With optB88-vdW, we obtain for ScSO (Cm, no. 8) (remark: doubtful: the cell and its end members may not have kept one structure) an enthalpy of mixing ΔH_mix from the C2/m end members ScO2 and ScS2 of 105.2 meV atom⁻¹.